| crystal | space group | system | functional | remark | result |
|---|---|---|---|---|---|
| Zr2C3 | Cmcm, No. 63 | on the lattice of Zr2B3 | optB86b-vdW | - | near-Fermi-level density of states (DOS, window half-width ≈ 0.2 eV) 0.283 states/eV per atom |
| SrLa2Cu3Ag3 | P-62m, No. 189 | +1.6% uniaxial strain along [11-20] | TASK | - | near-Fermi-level density of states (DOS, window half-width ≈ 0.2 eV) 0.567 states/eV per atom |
| ScAuTe2 | R-3m, No. 166 | - | r²SCAN+SOC | - | near-Fermi-level density of states (DOS, window half-width ≈ 0.2 eV) 0.096 states/eV per atom |
| Sr2FeTaO6 | P4/mmm | +3% biaxial strain in the (001) plane, other dimensions held | vdW-DF-cx | - | near-Fermi-level density of states (DOS, window half-width ≈ 0.2 eV) 0.284 states/eV per atom; spin polarization P close to the Fermi level -43.28 %; maximum local spin moment 3.413 Bohr magnetons; strain-induced change in total energy 28.10 meV atom⁻¹; direction-averaged in-plane stress σip (positive for tension) 11.00 GPa |
| ZrPdAuIn | F-43m, No. 216 | +1% biaxial strain in the (111) plane | r2SCAN meta-GGA | - | near-Fermi-level density of states (DOS, window half-width ≈ 0.2 eV) 0.426 states/eV per atom; ⟨vF⟩ 6.084 10⁵ m/s; strain-induced change in total energy 2.834 meV atom⁻¹; direction-averaged in-plane stress σip (positive for tension) 2.392 GPa |
| WBO4 | I-4 | - | BLYP | - | near-Fermi-level density of states (DOS, window half-width ≈ 0.2 eV) 0.708 states/eV per atom |
| PtNi6Au | P4/mmm | -2.25% biaxial strain in the (001) plane | DFT (PBEsol) | - | near-Fermi-level density of states (DOS, window half-width ≈ 0.2 eV) 1.583 states/eV per atom; spin polarization P close to the Fermi level -70.66 %; maximum local spin moment 0.586 Bohr magnetons; direction-averaged in-plane stress σip (positive for tension) -6.707 GPa |
| Zr4TiN5 | C2/m, No. 12 | - | r2SCAN meta-GGA | - | near-Fermi-level density of states (DOS, window half-width ≈ 0.2 eV) 0.372 states/eV per atom |
| TiWMn | I4mm | -1% biaxial strain in the (110) plane | DFT (PBEsol) | - | near-Fermi-level density of states (DOS, window half-width ≈ 0.2 eV) 0.452 states/eV per atom; ⟨vF⟩ 5.424 10⁵ m/s; strain-induced change in total energy 3.263 meV atom⁻¹; direction-averaged in-plane stress σip (positive for tension) -3.764 GPa |
| AlCu7 | P2/m, No. 10 | - | DFT (PBEsol) | - | near-Fermi-level density of states (DOS, window half-width ≈ 0.2 eV) 0.285 states/eV per atom |
| TaMn2AlB4 | Pmmm | - | r2SCAN meta-GGA | - | near-Fermi-level density of states (DOS, window half-width ≈ 0.2 eV) 0.442 states/eV per atom; spin polarization P close to the Fermi level -61.13 %; modulus of rigidity (Hill average) 140.4 GPa; aggregate Young's modulus Y (VRH) 343.4 GPa; maximum local spin moment 2.451 Bohr magnetons; Poisson's ratio (Voigt–Reuss–Hill average) 0.223 |
| BaIrIn2 | Cmcm | at 2 GPa | DFT (PBEsol) | - | near-Fermi-level density of states (DOS, window half-width ≈ 0.2 eV) 0.436 states/eV per atom |
| Y2ScIrAl3Sn2 | Amm2, No. 38 | on the lattice of Y2ScIrGa3Sn2 | DFT (PBEsol) | - | near-Fermi-level density of states (DOS, window half-width ≈ 0.2 eV) 0.275 states/eV per atom |
| Nb3TaTi4 | P4/mmm, No. 123 | - | DFT-LDA | - | near-Fermi-level density of states (DOS, window half-width ≈ 0.2 eV) 1.946 states/eV per atom |
| HfMn2P2 | I4/mmm | - | optB88-vdW | - | near-Fermi-level density of states (DOS, window half-width ≈ 0.2 eV) 0.703 states/eV per atom |
| C15 EuRh2 | - | -2.4% biaxial strain in the (001) plane | r2SCAN meta-GGA | - | near-Fermi-level density of states (DOS, window half-width ≈ 0.2 eV) 2.182 states/eV per atom; spin polarization P close to the Fermi level 77.53 %; maximum local spin moment 6.422 Bohr magnetons; strain-induced change in total energy 11.92 meV atom⁻¹; direction-averaged in-plane stress σip (positive for tension) -4.429 GPa |
| Sr2MnNbO6 | Fm-3m, No. 225 | started as Fm-3m | DFT-LDA | - | near-Fermi-level density of states (DOS, window half-width ≈ 0.2 eV) 0.300 states/eV per atom; spin polarization P close to the Fermi level 16.25 %; maximum local spin moment 2.825 Bohr magnetons |
| Sb2Te3 | R-3m, No. 166 | +1.5% biaxial strain in the (10-10) plane, other dimensions held | DFT-LDA | - | near-Fermi-level density of states (DOS, window half-width ≈ 0.2 eV) 0.285 states/eV per atom |
| Cu | Fm-3m | -1.5% uniaxial strain along [001] | r2SCAN meta-GGA | - | near-Fermi-level density of states (DOS, window half-width ≈ 0.2 eV) 0.282 states/eV per atom; ⟨vF⟩ 11.51 10⁵ m/s; strain-induced change in total energy 0.807 meV atom⁻¹; uniaxial normal stress (compression negative) -1.213 GPa |
| FeB-type HfSi | - | - | DFT (PBEsol) | - | near-Fermi-level density of states (DOS, window half-width ≈ 0.2 eV) 0.227 states/eV per atom; modulus of rigidity (Hill average) 101.7 GPa; aggregate Young's modulus Y (VRH) 252.4 GPa; Poisson's ratio (Voigt–Reuss–Hill average) 0.241; vL (polycrystal) 5.398 km s⁻¹; transverse wave speed cT in a polycrystalline solid 3.155 km s⁻¹ |
| PtRh3Al4 | Im-3m | - | WC | - | near-Fermi-level density of states (DOS, window half-width ≈ 0.2 eV) 0.535 states/eV per atom |
| Ta2Co2Al | P4/mbm, No. 127 | - | DFT-LDA | - | near-Fermi-level density of states (DOS, window half-width ≈ 0.2 eV) 0.624 states/eV per atom |
| WAs | I41md | on the lattice of WP | DFT (PBEsol) | - | near-Fermi-level density of states (DOS, window half-width ≈ 0.2 eV) 0.539 states/eV per atom; ⟨vF⟩ 4.706 10⁵ m/s |
| ZrTaRu2 | P4/mmm | +2.4% uniaxial strain along [100] | DFT-LDA | - | near-Fermi-level density of states (DOS, window half-width ≈ 0.2 eV) 0.893 states/eV per atom; ⟨vF⟩ 3.076 10⁵ m/s; uniaxial normal stress (compression negative) 2.357 GPa |
| SnNS3 | R-3, No. 148 | - | vdW-DF3-opt1 | doubtful | near-Fermi-level density of states (DOS, window half-width ≈ 0.2 eV) 0.249 states/eV per atom |
| MnP-type WP | - | +1.5% uniaxial strain along [010] | LAK | - | near-Fermi-level density of states (DOS, window half-width ≈ 0.2 eV) 0.354 states/eV per atom |
| BaAu3Cu2 | P6/mmm, No. 191 | on the lattice of BaPt3Cu2 | DFT-LDA | - | near-Fermi-level density of states (DOS, window half-width ≈ 0.2 eV) 0.362 states/eV per atom |
| EuI3 | P63/m | - | r2SCAN meta-GGA | - | near-Fermi-level density of states (DOS, window half-width ≈ 0.2 eV) 1.506 states/eV per atom; spin polarization P close to the Fermi level 87.29 %; maximum local spin moment 6.302 Bohr magnetons |
| PdInF6 | P-1, No. 2 | -2.4% uniaxial strain along [100] | DFT (PBEsol) | doubtful: the average over energy may be far from the value at the Fermi level itself, and can even change the other way | near-Fermi-level density of states (DOS, window half-width ≈ 0.2 eV) 0.591 states/eV per atom |
| Mn5Ir4 | I4/mmm, No. 139 | at 3 GPa | HSE12s | not the ground state | near-Fermi-level density of states (DOS, window half-width ≈ 0.2 eV) 0.566 states/eV per atom; spin polarization P close to the Fermi level 15.12 %; maximum local spin moment 4.431 Bohr magnetons |
| CaCu2Al | R-3m, No. 166 | - | HSE06 hybrid DFT | - | near-Fermi-level density of states (DOS, window half-width ≈ 0.2 eV) 0.352 states/eV per atom; ⟨vF⟩ 8.932 10⁵ m/s; modulus of rigidity (Hill average) 32.48 GPa; aggregate Young's modulus Y (VRH) 81.48 GPa; elastic stiffness coefficient c11 147.9 GPa; elastic stiffness coefficient c12 45.47 GPa |
| Zr4ZnCdC2 | P-6m2, No. 187 | - | DFT (PBEsol) | - | near-Fermi-level density of states (DOS, window half-width ≈ 0.2 eV) 0.749 states/eV per atom |